first intermediate in the aqueous oxidation of the Si-Si bond of SiH3-SiH3 (a cluster model of silicon) by HO2⁻, no further explicit waters, etchant at 1 mol/L, multistep oxidation; at this point: with the bond whole by ωB97M-V/SMD//B3LYP-D4 → Si-Si Wiberg bond order (bond to the leaving group) 0.91, intrinsic atomic orbital charge on the central Si 0.30 e, intrinsic atomic orbital charge on the leaving Si 0.57 e
intermediate of wet-chemical oxidation of the Si-Si bond of the Si cluster model SiH2(SiH3)-SiH3 by aqueous H2O2, 2 further explicit waters, etchant at 1 mol/L, multistep oxidation; at this point: with the bond whole by ωB97M-V/SMD//B3LYP-D4 → Si-Si Wiberg bond order (bond to the leaving group) 0.96, intrinsic atomic orbital charge on the central Si 0.16 e, intrinsic atomic orbital charge on the leaving Si 0.52 e
first intermediate in the aqueous cleavage of the Si-Si bond of SiF3-SiH2OH (a cluster model of silicon) by OH⁻, 3 further explicit waters, etchant at 1 mol/L, associative path; at this point: adduct by ωB97M-V/SMD//B3LYP-D4 → Si-Si Wiberg bond order (bond to the leaving group) 0.86, intrinsic atomic orbital charge on the central Si 1.60 e, intrinsic atomic orbital charge on the leaving Si 0.73 e, Si-O Wiberg bond order (new bond) 0.68
the intermediate in the aqueous oxidation of the Si-Si bond of SiF2-Si on an edge of a ten-atom cage cut from silicon and capped with H, as on a (100) face (a cluster model of silicon) by H2O2 with NH3, 3 further explicit waters, etchant at 1 mol/L, its parts already together, multistep oxidation; at this point: adduct by ωB97M-V/SMD//B3LYP-D4 → Si-Si Wiberg bond order (bond to the leaving group) 0.89, intrinsic atomic orbital charge on the central Si 1.25 e, intrinsic atomic orbital charge on the leaving Si -0.04 e, Si-O Wiberg bond order (new bond) 0.51
Si(SiH3)(OH)2-SiH3 (Si cluster model), second transition state of Si-Si bond cleavage by F⁻ in aqueous solution, no further explicit waters, etchant at 1 mol/L, associative path; at this point: Si-Si breaks by ωB97M-V/SMD//B3LYP-D4 → Si-Si Wiberg bond order (bond to the leaving group) 0.06, intrinsic atomic orbital charge on the central Si 1.59 e, intrinsic atomic orbital charge on the leaving Si -0.31 e
second TS for breaking the Si-Si bond of Si(SiH3)F2-SiH3 (model cluster for silicon) by OH⁻ in water, 6 further explicit waters, etchant at 1 mol/L, associative path; at this point: Si-Si breaks by ωB97M-V/SMD//B3LYP-D4 (remark: the vibrations don't confirm a saddle) → Si-Si Wiberg bond order (bond to the leaving group) 0.20, intrinsic atomic orbital charge on the central Si 1.55 e, intrinsic atomic orbital charge on the leaving Si -0.23 e
first transition state in the aqueous oxidation of the Si-Si bond of Si(OH)-Si at a corner of a ten-atom cage cut from silicon and capped with H, as on a (111) face (a cluster model of silicon) by H2O2 with NH3, 3 further explicit waters, etchant at 1 mol/L, its parts already together, multistep oxidation; at this point: Si-O forms by ωB97M-V/SMD//B3LYP-D4 → Si-Si Wiberg bond order (bond to the leaving group) 0.88, intrinsic atomic orbital charge on the central Si 0.63 e, intrinsic atomic orbital charge on the leaving Si 0.14 e, Si-O Wiberg bond order (forming bond) 0.14
second TS for breaking the Si-Si bond of Si(SiH3)(OH)2-SiH3 (model cluster for silicon) by HF2⁻ in water, 2 further explicit waters, etchant at 1 mol/L, associative path; at this point: Si-Si breaks by ωB97M-V/SMD//B3LYP-D4 → Si-Si Wiberg bond order (bond to the leaving group) 0.26, intrinsic atomic orbital charge on the central Si 1.48 e, intrinsic atomic orbital charge on the leaving Si -0.23 e
the first transition state in the aqueous cleavage of the Si-Si bond of SiH2-Si on an edge of a ten-atom cage cut from silicon and capped with H, as on a (100) face (a cluster model of silicon) by NH2O⁻, 3 further explicit waters, etchant at 1 mol/L, associative path; at this point: Si-O forms by ωB97M-V/SMD//B3LYP-D4 → Si-Si Wiberg bond order (bond to the leaving group) 0.98, intrinsic atomic orbital charge on the central Si 0.30 e, intrinsic atomic orbital charge on the leaving Si 0.04 e, Si-O Wiberg bond order (forming bond) 0.14
the intermediate in the aqueous oxidation of the Si-Si bond of SiF3-SiH3 (a cluster model of silicon) by peracetic acid with HF, 3 further explicit waters, etchant at 1 mol/L, its parts already together, multistep oxidation; at this point: adduct by ωB97M-V/SMD//B3LYP-D4 → Si-Si Wiberg bond order (bond to the leaving group) 0.87, intrinsic atomic orbital charge on the central Si 1.65 e, intrinsic atomic orbital charge on the leaving Si 0.29 e, Si-O Wiberg bond order (new bond) 0.48
first intermediate in the aqueous cleavage of the Si-Si bond of SiF3-SiH2PH2 (a cluster model of phosphorus-doped silicon) by F⁻, 3 further explicit waters, etchant at 1 mol/L, associative path; at this point: adduct by ωB97M-V/SMD//B3LYP-D4 → Si-Si Wiberg bond order (bond to the leaving group) 0.87, intrinsic atomic orbital charge on the central Si 1.67 e, intrinsic atomic orbital charge on the leaving Si 0.27 e